Within r2SCAN meta-GGA, InGaZnO4 (space group R3m) doped with 1.4×10²¹ cm⁻³ Lu on 11.1% of the Ga sites (Ga, Zn in separate layers, ordered array of neutral dopants, undoped-host r2SCAN cell, site point group Cs) (remark: not checked against measurements; the cell's shape limits the site symmetry) is found to have a mean nearest-neighbor distance of Lu of 2.090 Å, a shortest nearest-neighbor distance of Lu of 2.059 Å, a longest nearest-neighbor distance of Lu of 2.144 Å, a displacement of Lu from the lattice site of 0.04 Å and a mean nearest-neighbor distance of the replaced atom in the undoped host of 1.932 Å.